Task: estimate the HSE06 on r²SCAN geometries result for an O vacancy (charge +1; the missing O was bonded to 1 In, 1 Ga and 2 Zn; nearest metals Ga at 1.7 Å, In at 2.4 Å, Zn at 2.4 Å, Zn at 2.9 Å and Zn at 3.4 Å) in a-InGaZnO4 model prepared by cooling at 270 K/ps (remark: not checked against measurements; a learned potential made the glass; the structure isn't a minimum in HSE06; this form is never the stable one in HSE06).
Answer: standard deviation of the complete electron paramagnetic resonance line shape from hyperfine coupling to indium, gallium and hydrogen nuclei 68.9 mT, rms width of the whole ESR spectrum from In, Ga and H hyperfine coupling with the dominant nucleus omitted 33.8 mT and spin-density participation ratio normalised to a cell of about 170 atoms 0.041

Task: estimate the scalar-relativistic r²SCAN result for an isolated H⁰–Fe⁰ atom pair (energetically most favorable electronic state identified).
Answer: gap from the lowest to the next electron configuration found with the atoms 0.25 Å apart 0.61 eV, gap from the lowest to the next electron configuration found with the atoms 0.3 Å apart 0.57 eV, gap from the lowest to the next electron configuration found with the atoms 0.35 Å apart 0.46 eV, gap from the lowest to the next electron configuration found with the atoms 0.4 Å apart 0.31 eV, gap from the lowest to the next electron configuration found with the atoms 0.45 Å apart 0.13 eV and gap from the lowest to the next electron configuration found with the atoms 0.5 Å apart 0.03 eV

Task: estimate the r²SCAN+rVV10 result for Yb-doped layered hexagonal AlN (16.7% of cation sites, layers held flat) (zero pressure, one Al40Yb8N48 SQS) (remark: not checked against measurements).
Answer: energy relative to the wurtzite phase 213.4 meV per formula unit

Q: What does r²SCAN+rVV10//rev-vdW-DF2 give for H atom transfer from adsorbed Si2H6 to the Si-terminated NiSi2(111) surface, leaving SiH3SiH2* (remark: the same calculation in rev-vdW-DF2 missed its lab check)?
A: The activation energy from the adsorbed reactant is 0.57 eV and the energy of the activated complex relative to the reactant in the gas phase is 0.22 eV.

Task: estimate the r²SCAN+rVV10 on rev-vdW-DF2 geometries result for an ordered monolayer of the phosphonic acid C10H6F17O3P (R-PO(OH)2 → RPO3H* + H*, R = 1H,1H,2H,2H-perfluorodecyl, H* on a surface anion) on bare Cu2O(111) (1.61 molecules per nm², 1 per cell) (remark: not checked against measurements; a non-stoichiometric surface may be more stable; protons moved, so the layer isn't quite the equation's product; includes a rearrangement of the surface).
Answer: grafting energy per molecule from the vapour onto the ungrafted surface (favourable when negative) -3.07 eV

Q: What does B3LYP-D4/C-PCM with 12 explicit outer waters give for the uncharged aqueous species [Pt(C2O4)(H2O)2] (square planar, singlet, ligand bound by 2 carboxyl O; ligand, in any protonation state: oxalate)?
A: The mean coordination bond length ⟨Pt–O(carboxyl)⟩ is 2.016 angstrom, the mean platinum–oxygen distance for inner-sphere water ligands is 2.048 angstrom, the number of solute–outer water hydrogen bonds with the solute as donor is 4 and the number of H-bonds accepted from outer-shell waters is 4.

Q: What does transition-state theory on rev-vdW-DF2//r²SCAN+rVV10 give for the reaction Hf(NEtMe)4 → Hf(NEtMe)3* + NEtMe* (Hf(NEtMe)4 = tetrakis(ethylmethylamido)hafnium) at a full inhibitor layer of butanethiol (bound by BuSH → C4H9S* + ½ H2; 5.7 per nm²) on bare Ru(0001) (1.57 nm² cell, gas at 10 Pa) (remark: not checked against measurements; a surface atom is drawn up, over an unknown barrier; from a constrained structure, not a true saddle; the final products' energy is unknown; the top may be a constrained point on the way into the layer; with estimated vibrations)?
A: The lg(r_net / s⁻¹) per site, competing pathways excluded, T = 150 °C is -90.4, the lg(r_net / s⁻¹) per site, competing pathways excluded, T = 250 °C is -74.4 and the lg(r_net / s⁻¹) per site, competing pathways excluded, T = 350 °C is -63.6.

Q: What does r²SCAN with semicore states give for an In atom (bonded to 6 O at 2.12 to 2.27 Å) in amorphous In-Ga-Zn-O (In:Ga:Zn = 3:1:2) (no defects, quench #7) (remark: such values missed their lab check, which had only other elements; a learned potential made the glass; the sign means little, as η is near 1)?
A: The ¹¹⁵In quadrupole coupling C_Q (eQV_zz/h) is -132 MHz.

Q: What does r²SCAN + T-matrix and Boltzmann transport give for Bi on Ga's site in zinc-blende GaAs (F-43m) (neutral, 1e20 defects/cm³) (remark: this method missed its lab check)?
A: The phonon thermal conductivity at 300 K with mean free paths limited to 20 nm by boundary scattering is 5.38 W/(m·K), the phonon thermal conductivity at 300 K with mean free paths limited to 100 nm by boundary scattering is 9.54 W/(m·K) and the phonon thermal conductivity at 300 K with mean free paths limited to 1000 nm by boundary scattering is 13.8 W/(m·K).

Q: What does harmonic transition-state theory on rev-vdW-DF2 give for H2O* → OH* + H* on Mo(110) precovered with 15.2 O/nm² (supercell area of 1.12 nm²) (remark: this method missed its lab check on clean surfaces' barriers; the surface itself rearranges; the barrier may be too high, as the path starts above the reactants' lowest state; the layer rearranges into a higher form than its reference, and a lower one may exist)?
A: The log10 of the rate constant of the forward reaction in s⁻¹ at 200 °C is -29.2, the log10 of the rate constant of the forward reaction in s⁻¹ at 300 °C is -21.9, the log10 of the rate constant of the forward reaction in s⁻¹ at 400 °C is -16.9 and the log10 of the site-normalized backward rate constant in s⁻¹ at unit coverages, 300 °C is -13.9.

Q: What does r²SCAN ΔSCF give for an oxygen monovacancy in bixbyite In2O3 (Ia-3) (charge 0, atom: In with 5 O at 2.12 to 2.24 Å, 2.1 Å from the defect) (remark: such values missed their lab check, which had only other elements; this charge is never the stable one in HSE06)?
A: The initial-state In 3d binding-energy shift with respect to the corresponding site in the pristine crystal is 0.40 eV.

Task: estimate the LC-ωPBE-D3(BJ)/SMD//B3LYP-D4 result for the aqueous cleavage of the Si-O bond of Si(CH3)3-OSi(OH)3 (a cluster model of a silylated oxide or low-k film) by OH⁻ with N(CH3)4⁺ (3 extra explicit H2O, [preassociated etchant] = 1 M, associative mechanism) (remark: this method missed its lab check).
Answer: relative Gibbs energy of the pre-reactive complex (25 °C, separated reactants as zero) -14.9 kJ/mol, activation free energy from the separated reactants to the first transition state (Si–O bond formation) at 25 °C 71.8 kJ/mol, relative Gibbs energy of the intermediate adduct (25 °C, separated reactants taken as zero) 55.1 kJ/mol, G(TS2) − G(separated reactants) for the Si–O bond-breaking step at 25 °C 56.4 kJ/mol and free energy of the product complex with respect to the isolated reactants at 25 °C -3.5 kJ/mol

Q: What does PBEsol on rescaled r²SCAN geometries give for a free-standing 2.99 nm thick (100) film of Nb (Im-3m) (18 atomic layers, 300 K, current along [011]) (remark: not checked against measurements)?
A: The ballistic electrical conductance per unit width with a rigid -0.2 eV shift of the Fermi level is 60.6 G₀/nm, the ballistic electrical conductance per unit width with a rigid -0.1 eV shift of the Fermi level is 55.6 G₀/nm, the ballistic electrical conductance per unit width with a rigid +0.1 eV shift of the Fermi level is 46.8 G₀/nm and the ballistic electrical conductance per unit width with a rigid +0.2 eV shift of the Fermi level is 40.3 G₀/nm.

Q: What does HSE06 on r²SCAN geometries give for an O atom (bonded to 3 Ga at 1.80 to 2.05 Å) in amorphous In-Ga-Zn oxide (In:Ga:Zn = 1:4:1) (defect-free, quenched sample 2) (remark: such values missed their lab check; a learned potential made the glass)?
A: The nuclear quadrupole coupling constant C_Q of ¹⁷O is 5.17 MHz.

Task: estimate the transition-state theory with Eckart tunneling on PBE0-D3(BJ)//ωB97X-D3(BJ) result for the gas-phase reaction RuCp2 + SiF(OSiH3)3 → RuCpF + Si(OSiH3)3(cyclo[CHCHCHCHCH]) (second reactant: a molecular model of a fluoride; surface modeled: silica) (remark: not checked against measurements; in ωB97M-V at 300 °C it's limited by the products' separation, so only an upper bound).
Answer: log₁₀ of the rate coefficient in cm³ molecule⁻¹ s⁻¹ at 100 °C in the high-pressure limit -58.9, log₁₀ of the rate coefficient in cm³ molecule⁻¹ s⁻¹ at 200 °C in the high-pressure limit -48.0, log₁₀ of the rate coefficient in cm³ molecule⁻¹ s⁻¹ at 300 °C in the high-pressure limit -40.8 and log₁₀ of the rate coefficient in cm³ molecule⁻¹ s⁻¹ at 400 °C in the high-pressure limit -35.8

Task: estimate the HSE06 on r²SCAN geometries result for an O atom (bonded to 2 In and 2 Zn; 3.30 Å from the defect) at an O vacancy holding one H (charge +1; as H on metal; the missing O was bonded to 1 In and 3 Zn; nearest metals Zn at 1.9 Å, Zn at 2.0 Å, Zn at 2.1 Å, Zn at 2.7 Å and In at 3.0 Å) in a-In-Zn-O (cation ratio In:Zn = 1:1) (remark: such values missed their lab check; a learned potential made the glass; includes a lasting rearrangement of the glass).
Answer: nuclear quadrupole coupling constant C_Q of ¹⁷O 2.57 MHz

Q: What does scalar-relativistic CCSD(T) give for an isolated Ge⁰–Tc⁰ atom pair (zero of energy at infinitely separated atoms, lowest electronic state obtained) (remark: not checked against measurements)?
A: The pair interaction energy at an interatomic distance of 1.8 Å is 0.622 eV and the pair interaction energy at an interatomic distance of 2 Å is -1.954 eV.

Q: What does ωB97X-D3(BJ) give for gaseous SnCl2(NEt2)⁻ (singlet, anion of: dichloro(diethylamido)tin)?
A: The Hirshfeld partial charge on tin is 0.20 e, the lowest Hirshfeld (stockholder) charge at any one chlorine centre is -0.40 e, the max. Hirshfeld charge on one Cl atom is -0.36 e and the Hirshfeld charge on the NEt2 ligand is -0.43 e.

Task: estimate the PBE0-D3(BJ)//ωB97X-D3(BJ) result for the gas-phase dissociative ionization e⁻ + In(NHMe) → In⁺ + NHMe + 2 e⁻ (remark: not checked against measurements).
Answer: thermodynamic threshold (T = 0 K) 8.41 eV

Q: What does r2SCAN give for a Ga atom (bonded to 4 O; 2.81 Å from the defect) at interstitial H (charge +1; as a hydroxyl; nearest metals Ga at 2.3 Å, In at 2.4 Å, Ga at 2.5 Å, Ga at 2.8 Å and In at 3.0 Å) in amorphous In-Ga-Zn-O (In:Ga:Zn = 2:1:1) (remark: not checked against measurements; a learned potential made the glass; without the cell's charged background, about 0.2 eV higher per unit of positive charge; with the core hole its sign may differ)?
A: The initial-state gallium 1s core-electron binding energy minus its mean value in the film without defects is 0.12 eV and the initial-state Ga 1s core-level binding energy shift relative to the same atom in the defect-free structure is 0.20 eV.

Task: estimate the ωB97M-V//ωB97X-D3(BJ) result for the gas-phase dissociative ionization e⁻ + RuCl3(NH2) → RuCl2(NH2)⁺ + Cl + 2 e⁻ (remark: not checked against measurements).
Answer: thermodynamic threshold (T = 0 K) 11.33 eV

Q: What does rev-vdW-DF2//r²SCAN+rVV10 give for the reaction Si-H* + SiMe3(NHSiMe3) → Si-SiMe3* + SiMe3(NH2) (ligand exchange on a hydrogen-ended surface) on Si(100)-(2×1), with one H on each dimer atom (1.18 nm² cell) (remark: not checked against measurements)?
A: The pre-reaction adsorption energy (negative = energetically favorable) is -0.52 eV, the ΔE_rxn (separated reactants → separated products) is 0.18 eV, the E(adsorbed products before desorption) − E(separated reactants) is -0.21 eV and the desorption energy of the gas-phase product is 0.39 eV.

Q: What does r2SCAN give for an In atom (bonded to 6 O; 3.97 Å from the defect) at interstitial H (charge -1; as H on metal; nearest metals In at 1.8 Å, In at 2.1 Å, In at 2.9 Å, In at 2.9 Å and In at 3.2 Å) in amorphous In-Ga-Zn oxide (In:Ga:Zn = 10:1:1) (remark: not checked against measurements; a learned potential made the glass; usually not the lowest form at this charge; without the cell's charged background, about 0.2 eV higher per unit of positive charge; with the core hole its sign may differ)?
A: The initial-state indium 1s core-electron binding energy minus its mean value in the film without defects is -0.06 eV and the initial-state In 1s core-level binding energy shift relative to the same atom in the defect-free structure is 0.09 eV.

Task: estimate the r2SCAN result for Si replacing Mo at the coincidence heterointerface of the tetragonal polymorph of MoSi2, (110) face, and the N-terminated (0001) face of WC-prototype TaN (substituting for Mo 0.2 Å from the interface plane, towards the TaN, one antisite atom per 0.71 nm², matched at 4:9 surface cells, rotated by 0.1°, TaN strained by 2.8% and 2.5%) (remark: not checked against measurements; an idealized interface, with no sites tried inside the TaN).
Answer: E_seg vs. substitutional solute in bulk MoSi2 (E_seg < 0: segregation favored) -5.37 eV